Task: estimate the PET-OMAD-S (machine-learned potential) result for Sc3Cu2Cd in No. 123.
Answer: arithmetic mean of the Voigt and Reuss shear moduli 39.20 GPa, Hill Young's modulus EH 101.3 GPa, elastic stiffness coefficient c11 117.0 GPa, elastic stiffness coefficient c12 62.24 GPa, elastic stiffness coefficient c13 65.58 GPa and elastic stiffness coefficient c33 112.0 GPa